| Crystal | Symmetry | Case | Functional | Remark | Result |
|---|---|---|---|---|---|
| Au3In4Sn2 | I-4m2 | (100) surface, 7.0 Å film | HSEsol | doubtful | density of states within about 0.2 eV of the Fermi level 0.424 states/eV per atom |
| YRuSi | P4/nmm | (100) surface, 10.4 Å film | HSE06 | - | density of states within about 0.2 eV of the Fermi level 0.643 states/eV per atom |
| CaIrSn3 | I4mm | - | HSE06 | - | density of states within about 0.2 eV of the Fermi level 0.321 states/eV per atom |
| (10-11) Y4Rh2Au surface | #166 | 4.1 Å film | optB88-vdW | doubtful | density of states within about 0.2 eV of the Fermi level 0.909 states/eV per atom |
| Zr3RhCo2Ga3 | - | (10-10) film, about 12 Å thick (on the ordered crystal's own axes) | HSE06 | - | density of states within about 0.2 eV of the Fermi level 0.538 states/eV per atom |
| (010) ZrMo2B4 surface | #71 | 8.2 Å film | PBEsol | - | density of states within about 0.2 eV of the Fermi level 0.484 states/eV per atom |
| MnAsSe4 | C2/m | - | r²SCAN+rVV10 | - | density of states within about 0.2 eV of the Fermi level 0.320 states/eV per atom; spin polarisation near the Fermi level -0.93 %; largest spin moment on one atom 3.272 μB |
| (001) Pd2Ni surface | #139 | 16.3 Å film | PBEsol | - | density of states within about 0.2 eV of the Fermi level 1.486 states/eV per atom; spin polarisation near the Fermi level -68.76 %; largest spin moment on one atom 0.911 μB |
| (001) Hf2NiC surface | #63 | 5.1 Å film | vdW-DF3-opt2 | - | density of states within about 0.2 eV of the Fermi level 0.707 states/eV per atom |
| (100) Zr2AuAl2 surface | #127 | 16.4 Å film | PBEsol | - | density of states within about 0.2 eV of the Fermi level 0.576 states/eV per atom |
| (11-20) Mg4Ag3Sn surface | #166 | 7.1 Å film | HSE06 | - | density of states within about 0.2 eV of the Fermi level 0.251 states/eV per atom |
| NbVB | #139 | - | rVV10+SOC | - | density of states within about 0.2 eV of the Fermi level 0.482 states/eV per atom; shear modulus (Hill average) 130.8 GPa; Young's modulus (Hill average) 330.3 GPa; elastic constant C11 350.5 GPa; elastic constant C12 237.6 GPa; elastic constant C13 101.2 GPa |
| (100) TaVMo surface | #129 | 4.7 Å film | r2SCAN | - | density of states within about 0.2 eV of the Fermi level 0.953 states/eV per atom |
| (001) Ba2MoO4 surface | #139 | 6.7 Å film | r2SCAN | - | density of states within about 0.2 eV of the Fermi level 0.522 states/eV per atom |
| FeCo6Ni2 | - | (001) film, about 10 Å thick (on the ordered crystal's own axes) | MS-PBEl | - | density of states within about 0.2 eV of the Fermi level 0.730 states/eV per atom; spin polarisation near the Fermi level -58.30 %; largest spin moment on one atom 2.638 μB |
| (001) Zr2Ti2N3 surface | #12 | 10.2 Å film | r2SCAN | - | density of states within about 0.2 eV of the Fermi level 0.542 states/eV per atom |
| CoNi2 | - | (001) film, about 10 Å thick, with Pt for the outermost Ni | HSE06 | - | density of states within about 0.2 eV of the Fermi level 0.314 states/eV per atom; spin polarisation near the Fermi level -42.74 %; largest spin moment on one atom 2.233 μB |
| TiNbRu2 | P4/mmm | (110) surface, 6.5 Å film | r2SCAN | doubtful | density of states within about 0.2 eV of the Fermi level 0.781 states/eV per atom |
| (10-10) PdNiCu2 surface | #166 | 6.7 Å film | WC | - | density of states within about 0.2 eV of the Fermi level 0.946 states/eV per atom; spin polarisation near the Fermi level -44.17 %; largest spin moment on one atom 0.639 μB |
| (100) La3AuAg3 surface | #44 | 7.4 Å film | r2SCAN | - | density of states within about 0.2 eV of the Fermi level 0.834 states/eV per atom |
| (110) Zr4AuAg surface | #123 | 6.9 Å film | r2SCAN | - | density of states within about 0.2 eV of the Fermi level 1.460 states/eV per atom |
| Y2CuTe | - | film with its surfaces parallel to the (010) planes, about 11 Å thick (on the ordered crystal's own axes), with S for the outermost Te | PBEsol | - | density of states within about 0.2 eV of the Fermi level 0.755 states/eV per atom |
| Mg2YPd | Cmcm | - | HSE06 | - | density of states within about 0.2 eV of the Fermi level 0.458 states/eV per atom |
| Ni2AuGa | - | (100) film, about 9 Å thick (on the ordered crystal's own axes) | optB88-vdW | - | density of states within about 0.2 eV of the Fermi level 0.591 states/eV per atom |
| Zr2VS4Te2 | Cm | - | rVV10 | - | density of states within about 0.2 eV of the Fermi level 0.472 states/eV per atom; spin polarisation near the Fermi level 78.38 %; shear modulus (Hill average) 15.63 GPa; Young's modulus (Hill average) 39.12 GPa; largest spin moment on one atom 1.209 μB; Poisson's ratio (Hill average) 0.252 |
| (11-20) RhTeS2 surface | #166 | 8.8 Å film | PBEsol | - | density of states within about 0.2 eV of the Fermi level 0.315 states/eV per atom |
| rock-salt TaC | Fm-3m | - | r²SCAN+rVV10 | - | density of states within about 0.2 eV of the Fermi level 0.296 states/eV per atom; mean Fermi velocity 10.18 10⁵ m/s |
| (100) Ti5WZn2 surface | #139 | 9.0 Å film | HISS | - | density of states within about 0.2 eV of the Fermi level 0.756 states/eV per atom |
| SrIn5 | #191 | - | OFR2 | - | density of states within about 0.2 eV of the Fermi level 0.497 states/eV per atom |
| (001) Pd2Ag5 surface | #15 | 3.7 Å film | r²SCAN+SOC | - | density of states within about 0.2 eV of the Fermi level 0.422 states/eV per atom |
| (10-10) IrCo4Pt surface | #164 | 6.8 Å film | PBEsol | - | density of states within about 0.2 eV of the Fermi level 1.262 states/eV per atom; spin polarisation near the Fermi level -46.86 %; largest spin moment on one atom 1.967 μB |
| (110) Pt8Pd surface | #139 | 17.6 Å film | BEEF-vdW | - | density of states within about 0.2 eV of the Fermi level 1.862 states/eV per atom |